Computed values

With HSE06 on r2SCAN+rVV10 geometries, we obtain for Fe in place of Ti paired with a vacancy of O at the head-to-tail 90° domain wall on (101) in tetragonal PbTiO3 (charge +1, defect at (0.5, 0.5, 0.5) and (0.5, 0.5, 1) of the non-polar parent's cell, one defect per 89 Å² of wall) (remark: not checked against measurements; the periodic cell distorts the wall's potential step; uncorrected for its images' field, which can attract the wall) a binding energy to the wall (positive if they attract) of 0.133 eV and a size of its energy difference between the two domains of 0.590 eV. Calculations on Ge_Nb in NbSi2 (space group P6_222) with r2SCAN + defect scattering theory (remark: not checked against measurements) yield a residual resistivity in the dilute limit (averaged over directions) of 65.2 μΩ cm per at.%, a residual resistivity in the dilute limit (along a) of 80.8 μΩ cm per at.% and a residual resistivity in the dilute limit (along c) of 33.9 μΩ cm per at.%. Calculations on the gas-phase dissociative ionization e⁻ + CH2Cl → CH2⁺ + Cl + 2 e⁻ with PBE0-D3(BJ)//ωB97X-D3(BJ) (remark: not checked against measurements) yield a thermochemical threshold energy at 0 K of 14.60 eV. With rev-vdW-DF2, we obtain for the adsorbed acetylacetonato complex RuO(acac) on Ru(10-11) (acac: acetylacetonate) a shortest bond from adsorbate Ru to surface Ru of 2.46 Å, a shortest bond from adsorbate C to surface Ru of 2.15 Å, a shortest bond from adsorbate O to surface Ru of 2.04 Å, a longest C-C bond length within the adsorbate of 1.51 Å, a longest Ru-O bond length within the adsorbate of 2.13 Å and a longest C-O bond length within the adsorbate of 1.38 Å. Calculations on the gas-phase reaction cyclo[C(CH2CH3)(SiI3)CHCHCHCH] → cyclo[C(CHCH3)CHCHCHCH] + SiHI3 with r2SCAN+rVV10//PBE0-D3(BJ) (remark: the same calculation in ωB97M-V missed its lab check on main-group barriers) yield an activation enthalpy at 298 K (one step) of 266.9 kJ/mol. With HSE06, we obtain for O interstitial in amorphous InGaZnO4 (cooling rate 3 K/ps) (at a site where it rests at charge 0 as a peroxide ion, with O bonded to Ga at 2.06 Å, In at 2.37 Å, In at 2.44 Å, and O bonded to Ga at 1.86 Å, In at 2.44 Å) (remark: a learned potential made the glass; not checked against measurements, and a related check on crystals missed; a single hole may be bound too weakly; one site in one model; includes a lasting rearrangement of the glass) an effective correlation energy U of -0.95 eV. Calculations on H2 adsorbed on (2×1) oxygen-covered Mo(110) surface (½ ML in threefold sites) (1.12 nm² cell) with optB88-vdW//r2SCAN+rVV10 (remark: not checked against measurements) yield a molecular adsorption energy (negative if bound) of 0.02 eV. With PBE0-D3(BJ), we obtain for gaseous MoF3 a dipole moment of 0.00 D, a HOMO energy of -7.34 eV, a calculated HOMO-LUMO gap of 4.68 eV, a zero-point energy of 15.2 kJ/mol, a standard entropy at 298 K of 312 J/(mol K) and a harmonic wavenumber of the strongest infrared band of 697 cm-1. Calculations on an O atom (bonded to 1 In, 1 Ga and 1 Zn; 3.90 Å from the defect) at an O vacancy (charge 0; the missing O was bonded to 2 In and 2 Zn; nearest metals Zn at 1.6 Å, Zn at 1.9 Å, In at 2.1 Å, In at 2.5 Å and Ga at 3.4 Å) in amorphous In-Ga-Zn oxide (In:Ga:Zn = 2:1:1) with r2SCAN (remark: such values missed their lab check; a learned potential made the glass; the sign means little, as η is near 1) yield a quadrupole coupling C_Q of ¹⁷O of 4.26 MHz and a field-gradient asymmetry η of 0.90. With a mean-field microkinetic model on RPBE//rev-vdW-DF2 (worse than guessing on published processes), we obtain for iridium thermal ALD on the Ir(111) surface by alternating IrH(CO)4 and HCHO pulses (doses: 10 Pa for 2 s then 100 Pa for 10 s, with 5 s purges) (remark: this model missed its lab check; the model has no sink for the precursor's carbon, so any that stays limits growth; unlimited, CVD-like growth from an endless supply of gas, with solid C favoured) a net Ir growth per cycle (100 °C) of 4.6 atoms/nm², a net Ir growth per cycle (200 °C) of 2100 atoms/nm², a net Ir growth per cycle (300 °C) of 120000 atoms/nm² and a net Ir growth per cycle (400 °C) of 120000 atoms/nm². With LAK, we obtain for O vacancy in amorphous ZrO2 stack with TiN(001) electrodes and 5.2 extra O per nm² (6.0 Å from the electrode's outer plane at interface 1, in the amorphous ZrO2, at a site bonded to 3 Zr, 8.6×10¹³ per cm²) (remark: one site in one model; the defect moves or rebonds away from this site; includes another atom's leaving its site; includes a wider rearrangement of the stack; a lone defect's would differ; not checked against measurements) a formation energy at the electrode's Fermi level (against O2 molecules) of 4.02 eV, a scavenging energy to move this site's O into the electrode (negative if favourable) (on an inner site of the electrode's N, which is pushed towards the interface or into it) of 4.06 eV, a scavenging energy to move this site's O into the electrode (negative if favourable) (in a vacancy of N that the electrode already has) of -0.59 eV and an energy to move this site's O to the nearer interface (negative if favourable) of 3.04 eV. With RPBE//rev-vdW-DF2, we obtain for the SiBrCl3/HfSi(210) adsorption system (Si-terminated surface, crystal axes chosen so that b < c < a) (remark: the same calculation in rev-vdW-DF2 missed its lab check) an adsorption energy (negative if bound) of 0.10 eV and a formation energy (against HCl(g), SiH4(g), HBr(g) and H2(g)) of -2.61 eV. Calculations on gaseous ZrCpF⁺ (cation of: (cyclopentadienyl)fluorozirconium) with ωB97M-V//ωB97X-D3(BJ) yield a ground-state spin multiplicity of 2. Calculations on the gas-phase dissociative electron attachment e⁻ + CoOBr → CoBr⁻ + O with PBE0-D3(BJ)//ωB97X-D3(BJ) (remark: not checked against measurements; a ground state's spin is unsure) yield a thermochemical threshold energy at 0 K of 2.60 eV. Calculations on the reaction O-H* + Zr(NMe2)4 → O-Zr(NMe2)3* + HNMe2 (first ligand exchange) on hydroxylated β-Ga2O3(010) with 5.8 terminal and 5.8 bridging OH/nm² (1.37 nm² cell) with r2SCAN+rVV10 (remark: not checked against measurements) yield a reaction energy (from the separated reactants to the separated products, at the best site found) of -2.47 eV. With r2SCAN+rVV10, we obtain for Al_3 on clean W-terminated WC(0001) (lowest form found, unreacted with the surface) (remark: this method missed its lab check) a binding energy per atom against isolated adatoms (positive if bound) of 0.88 eV, an energy to detach one atom as an isolated adatom of 1.63 eV, an energy per atom relative to the bulk metal of -0.54 eV and a binding energy per atom against free atoms (positive if bound) of 4.28 eV. With ωB97M-V/C-PCM//B3LYP-D4, we obtain for the Si–O cleavage reaction of Si(OH)3-OH with H2PO4⁻ (solvent: water) (3 further explicit waters, etchant at 1 mol/L, associative path) (remark: this method missed its lab check; the change with temperature is unreliable) a log10 of the Eyring rate per bond in s⁻¹ (80 °C, 1 mol/L of etchant) of 3.0 and a log10 of the Eyring rate per bond in s⁻¹ (160 °C, 1 mol/L of etchant) of 3.2. Calculations on the reaction C5H13O3Si* + H* → C5H14O3Si at a full inhibitor layer of trimethoxy(propyl)silane (bound by Si(nPr)(OMe)3 + H* → SiC5H13O2* + CH4O; 2.5 per nm²) on amorphous HfO2 film surface with an areal OH density of 6.7/nm² (1.19 nm² cell) with transition-state theory on HSE06-D3(BJ)//r2SCAN+rVV10 (remark: r2SCAN+rVV10 missed its lab check on layers' densities and losses; a higher saddle may lie on the way; one patch of a glass that a learned potential made) yield a Arrhenius activation energy of the forward reaction (250 °C) of 1.06 eV, a log10 of the rate constant of the forward reaction in s⁻¹ (250 °C) of 4.2 and a log10 of the reverse rate constant in s⁻¹ (250 °C) of 12.5. Calculations on a neutral Mn atom interacting with a neutral Ga atom in vacuum (lowest electronic state found, relative to the separate atoms) with scalar-relativistic r2SCAN (remark: not checked against measurements) yield an interaction energy (2 Å apart) of -0.077 eV and an interaction energy (2.2 Å apart) of -0.647 eV. Calculations on the gas-phase ion-pair formation e⁻ + ZnCp → Zn⁺ + Cp⁻ + e⁻ with PBE0-D3(BJ)//ωB97X-D3(BJ) (remark: not checked against measurements) yield a thermochemical threshold energy at 0 K of 8.27 eV. With HSE06, we obtain for oxygen vacancy in amorphous indium–gallium–zinc oxide (In:Ga:Zn atomic ratio 10:1:1) (mean over 9 sites with 4 In around the O site) (remark: a learned potential made the glass; not checked against measurements) a lowest single-hop barrier (charge +2, the vacancy moves) of 0.35 eV. Calculations on Sb_Al in sapphire (Al2O3) (charge +1, spin 1/2, about C3 symmetry, nucleus: Al with 6 O at 1.81 to 1.98 Å, 2.93 Å from the atom with the most spin, mean of 3 alike) with DD-PBE0 on HSE06 geometries (remark: this charge is never the stable one; the isotropic part lacks core polarization) yield an isotropic ²⁷Al hyperfine coupling a of -4.06 MHz and an axial ²⁷Al hyperfine coupling b (A∥ = a + 2b) of 0.38 MHz. Calculations on antipolar o-ZrO2 (Pbca) containing 12.5% La and 6.25% Si on a cation basis plus compensating V_O on 3.12% of the O sublattice (stress-free, one quasi-random Zr26La4Si2O62 cell) with HSE06 on r2SCAN+rVV10 geometries (remark: not checked against measurements; the polar phase is strongly distorted) yield a highest filled level relative to the polar Pca21 phase's (aligned at the anions) of -0.10 eV and a lowest empty level relative to the polar Pca21 phase's (aligned at the anions) of -0.14 eV. With HSE06 on r2SCAN geometries, we obtain for an O atom (bonded to 1 In and 2 Ga at 1.87 to 2.17 Å) in amorphous In-Ga-Zn oxide (In:Ga:Zn = 2:3:1) (defect-free, quenched sample 1) (remark: such values missed their lab check; a learned potential made the glass) a quadrupole coupling C_Q of ¹⁷O of 4.43 MHz. With r2SCAN-D4/SMD//B3LYP-D4, we obtain for the aqueous cleavage of the Si-N bond of Si(NHSiH3)(OSiH3)(OH)-NHSiH3 (a cluster model of silicon oxynitride) by water (3 further explicit waters, in pure water, associative path) (remark: this method missed its lab check; ωB97M-V's Si-N barriers are far below those from measured etch rates) a Gibbs energy barrier at 25 °C (largest rise from the reactants or any minimum reached first) of 71.7 kJ/mol and a log10 of the Eyring rate per bond in s⁻¹ (25 °C, in pure water) of 0.2. With RPBE//rev-vdW-DF2, we obtain for SiCl surface species on an WSi2(112) slab (tetragonal, Si-terminated) (remark: the same calculation in rev-vdW-DF2 missed its lab check) a formation energy (against SiH4(g), HCl(g) and H2(g)) of -0.64 eV. With LDA on PBEsol geometries, we obtain for random substitution of aluminum by lithium in Al3Li (space group Pm-3m) (5.8 per 100 lattice sites, or 8% of the Al sites) a density of states at the Fermi level of 0.34 states/(eV atom). With scalar-relativistic LDA, we obtain for a neutral Ti atom interacting with a neutral Cd atom in vacuum (lowest electronic state found, relative to the separate atoms) (remark: not checked against measurements) an interaction energy (2.2 Å apart) of 0.134 eV, an interaction energy (2.4 Å apart) of -0.541 eV and an interaction energy (2.6 Å apart) of -0.780 eV. With r2SCAN-D4//PBE0-D3(BJ), we obtain for the gas-phase reaction Al(CH3CH(CH2)CH3)2I → Al(CH3CH(CH2)CH3)(CH3)I + CH3CHCH2 (remark: not checked against measurements) a reaction enthalpy at 298 K of 80.1 kJ/mol. With PBEsol, we obtain for perovskite SrSnO3 ((001) film at +3% biaxial strain, space group Pnma, pseudocubic axes a ≤ b) (remark: the same calculation in r2SCAN+rVV10 missed its lab check; r2SCAN+rVV10 missed a lab check of how strain shifts anatase's soft mode) a soft-mode frequency along a of 139 cm-1, a soft-mode frequency along b of 139 cm-1, a soft-mode frequency along c of 126 cm-1, a soft-mode share of the ionic permittivity along a of 0.17, a soft-mode share of the ionic permittivity along b of 0.17 and a soft-mode share of the ionic permittivity along c of 0.45. Calculations on Zr⁺ production in the gas phase through e⁻ + ZrF → Zr⁺ + F + 2e⁻ with r2SCAN-D4//ωB97X-D3(BJ) (remark: not checked against measurements; a ground state's spin is unsure; an atom's spin-orbit lowering may be too small) yield a thermochemical threshold energy at 0 K of 12.85 eV. With vdW-DF2, we obtain for MoCl5 adsorbed on bare cubic TaN(100), distorted (coverage 0.65 per nm², intact) (remark: the thin slab distorts; the surface is metastable, as it has a lower form) a shortest bond from adsorbate Mo to surface Ta of 2.77 Å.